Computed values

The (210) surface plane of delta-dinickel silicide was studied in DFT-r2SCAN, where its adsorption energy of whole CO2 in r2SCAN equals -0.13 eV.
Within DFT-r2SCAN, the (001) surface plane of tetragonal WGe$_{2}$ (tungsten digermanide) (space group I4/mmm, no. 139) is found to have an adsorption energy of whole CO2 in r2SCAN of -0.07 eV.
Within DFT-r2SCAN, the (20-1) surface of Hf2Sb3Te (space group Cm) is found to have an adsorption energy of whole CO2 in r2SCAN of -0.61 eV.
Within DFT-r2SCAN, the (100) surface plane of tetragonal LiCuGa$_{2}$Te$_{4}$ (space group I$\bar{4}$, no. 82) is found to have an adsorption energy of whole CO2 in r2SCAN of -0.44 eV.
The (0001) surface plane of trigonal Sn$_{2}$Se$_{3}$ (tin sesquiselenide) (space group P$\bar{3}$m1, no. 164) was studied in DFT-r2SCAN, where its adsorption energy of whole CO2 in r2SCAN equals -0.07 eV.
The (121) surface plane of orthorhombic Y$_{3}$Cu$_{4}$Ge$_{4}$ (space group Immm, no. 71) was studied in DFT-r2SCAN, where its adsorption energy of whole CO2 in r2SCAN equals -1.60 eV.
Within DFT-r2SCAN, the (010) surface plane of orthorhombic Sc$_{4}$Sb$_{3}$Te (space group Cmmm, no. 65) is found to have an adsorption energy of whole CO2 in r2SCAN of -0.90 eV.
The (10$\bar{1}$2) surface plane of Laves phase Mg$_{2}$Cu$_{3}$Si was studied in DFT-r2SCAN, where its adsorption energy of whole CO2 in r2SCAN equals -1.11 eV.
Within DFT-r2SCAN, the (010) surface plane of CrB-type LaGa is found to have an adsorption energy of whole CO2 in r2SCAN of -2.49 eV.
The (031) surface plane of triclinic Cu$_{13}$Si$_{2}$ (space group P$\bar{1}$, no. 2) was studied in DFT-r2SCAN, where its adsorption energy of whole CO2 in r2SCAN equals -0.09 eV.
Within DFT-r2SCAN, the (112) surface of GaGe2Bi (space group I-42d) is found to have an adsorption energy of whole CO2 in r2SCAN of -0.10 eV.
Within DFT-r2SCAN, the (001) surface plane of orthorhombic MgPd$_{2}$Sn$_{2}$ (space group Pmmn, no. 59) is found to have an adsorption energy of whole CO2 in r2SCAN of -1.01 eV.